Computed values

AuTaWTe5 [P2/m]
functional: r2SCAN+rVV10
density: 9.36 g/cm³
energy above competing phases: 36 meV/atom
cohesive energy: 4.32 eV/atom
states at Fermi level: 0.31 per eV per atom

W2N3 [Cm]
functional: r2SCAN
density: 12.52 g/cm³
energy above competing phases: -112 meV/atom
cohesive energy: 6.62 eV/atom
states at Fermi level: 0.02 per eV per atom

Tl3Mg2OsO9 [P-3c1]
functional: HSE06
density: 9.34 g/cm³
energy above competing phases: 32 meV/atom

Cu3Ni2Al3S8 [P1]
functional: r2SCAN
density: 3.70 g/cm³
energy above competing phases: 28 meV/atom
cohesive energy: 4.28 eV/atom

Co6BeSi12 [C2/m]
functional: r2SCAN
density: 5.10 g/cm³
energy above competing phases: 39 meV/atom
cohesive energy: 4.98 eV/atom
states at Fermi level: 0.21 per eV per atom

VCuSi2 [P4/nmm]
functional: PBEsol
density: 5.72 g/cm³
states at Fermi level: 0.21 per eV per atom

Re2Ru3Os2Ir5 [Amm2]
functional: r2SCAN
density: 19.91 g/cm³
energy above competing phases: 2 meV/atom
cohesive energy: 7.30 eV/atom
states at Fermi level: 0.64 per eV per atom

Cu3InO6 [C2/m]
functional: r2SCAN
density: 5.86 g/cm³
energy above competing phases: 28 meV/atom
cohesive energy: 4.02 eV/atom
states at Fermi level: 0.22 per eV per atom

Mo2MnAlGe5 [C2]
functional: PBEsol
density: 8.25 g/cm³
energy above competing phases: 61 meV/atom
states at Fermi level: 0.07 per eV per atom

Ca2Fe4Si3As [Amm2]
functional: r2SCAN
density: 4.72 g/cm³
energy above competing phases: 148 meV/atom
cohesive energy: 4.39 eV/atom
states at Fermi level: 0.30 per eV per atom

YIn3O3 [Cmc21]
functional: r2SCAN
density: 6.17 g/cm³
energy above competing phases: 49 meV/atom
cohesive energy: 4.83 eV/atom
states at Fermi level: 0.11 per eV per atom

cubic diamond (C)
functional: r2SCAN+rVV10
density: 3.54 g/cm³
cohesive energy: 7.64 eV/atom
experiment: density = 3.52 g/cm³ (diamond, natural), cohesive energy = 715 kJ/mol (diamond, enthalpy of sublimation)

In3P2 [P-4m2]
functional: r2SCAN+rVV10
density: 5.24 g/cm³
energy above competing phases: 60 meV/atom
cohesive energy: 3.23 eV/atom
states at Fermi level: 0.15 per eV per atom

RhZn [Pm-3m]
functional: r2SCAN
density: 10.50 g/cm³
cohesive energy: 3.89 eV/atom
states at Fermi level: 0.467 per eV per atom

Na2W4O13 [P-1]
functional: r2SCAN
density: 6.50 g/cm³
energy above competing phases: 69 meV/atom
cohesive energy: 5.98 eV/atom

Sc4Mg3Ag3 [Pmm2]
functional: r2SCAN
density: 4.53 g/cm³
energy above competing phases: 19 meV/atom
cohesive energy: 3.14 eV/atom
states at Fermi level: 0.61 per eV per atom

Fr3RbPt2BiSb3 [Pm]
functional: r2SCAN+rVV10
density: 7.29 g/cm³
energy above competing phases: 3 meV/atom

Nb2Cr4C3 [C2/m]
functional: r2SCAN
density: 6.44 g/cm³
energy above competing phases: 152 meV/atom
cohesive energy: 5.65 eV/atom
states at Fermi level: 0.39 per eV per atom

Ru2CrSi [Fm-3m]
functional: r2SCAN
density: 9.23 g/cm³
energy above competing phases: -189 meV/atom
cohesive energy: 5.71 eV/atom

MnRu4 [R-3m]
functional: r2SCAN
density: 11.29 g/cm³
energy above competing phases: 22 meV/atom
cohesive energy: 5.71 eV/atom
states at Fermi level: 0.78 per eV per atom

AlReO4 [I41md]
functional: r2SCAN
density: 7.72 g/cm³
energy above competing phases: 69 meV/atom
cohesive energy: 6.06 eV/atom

NaLiCuOF2 [P1]
functional: r2SCAN
density: 3.92 g/cm³
energy above competing phases: 54 meV/atom
cohesive energy: 4.10 eV/atom

SrV2O4Se2 [P1]
functional: r2SCAN
density: 4.65 g/cm³
energy above competing phases: 84 meV/atom
cohesive energy: 5.29 eV/atom

Zr2SnO6 [P21/c]
functional: r2SCAN+rVV10
density: 6.18 g/cm³
energy above competing phases: 21 meV/atom
cohesive energy: 6.78 eV/atom

Au2TiSi [I4/mmm]
functional: r2SCAN
density: 12.24 g/cm³
energy above competing phases: 102 meV/atom
cohesive energy: 4.35 eV/atom
states at Fermi level: 0.52 per eV per atom

Fe6NiRh4Ga [Pmmm]
functional: r2SCAN
density: 9.45 g/cm³
energy above competing phases: 28 meV/atom
cohesive energy: 5.04 eV/atom
states at Fermi level: 0.51 per eV per atom

Ti2Se5 [R-3m]
functional: r2SCAN+rVV10
density: 5.30 g/cm³
energy above competing phases: 227 meV/atom
cohesive energy: 4.23 eV/atom
states at Fermi level: 0.31 per eV per atom

MgMn2Pd3 [Pmmm]
functional: r2SCAN
density: 8.32 g/cm³
energy above competing phases: 18 meV/atom
cohesive energy: 4.00 eV/atom
states at Fermi level: 0.23 per eV per atom

GeW2O6 [Pm]
functional: r2SCAN
density: 6.60 g/cm³
energy above competing phases: 67 meV/atom
cohesive energy: 6.10 eV/atom
states at Fermi level: 0.06 per eV per atom

YF3 [P21/m], no spin
functional: r2SCAN+rVV10
density: 4.22 g/cm³
cohesive energy: 6.20 eV/atom
experiment: YF3 (Pnma): density = 5.069 g/cm³, cohesive energy = 6.14 eV per atom (heats of formation)

CrP2N5 [P-1]
functional: r2SCAN+rVV10
density: 2.96 g/cm³
energy above competing phases: 42 meV/atom
cohesive energy: 4.86 eV/atom

Sn(OH)Br [P42/nmc]
functional: r2SCAN+rVV10
density: 4.00 g/cm³
energy above competing phases: 35 meV/atom
cohesive energy: 3.58 eV/atom